DFT results

compound & symmetry & system & theory & remark & result \\
\hline
Ta2LiKO6 & Pmm2 & - & HSE & - & calculated band gap 3.63 eV \\
Al2Ti & P6222 & at the lattice parameters of TiSi2 & HSE & without LO-TO splitting & top optical phonon 441 cm-1 \\
V2IrC & R3m & - & r²SCAN & - & lattice constant a 2.835 Å; lattice constant c 19.62 Å; density 11.16 g/cm³; mean distance to the nearest neighbour 2.160 Å \\
Heusler AlRu2Nb & - & +1% (001) biaxial strain & PET-OMat-S (machine-learned potential) & without LO-TO splitting & top optical phonon 295 cm-1 \\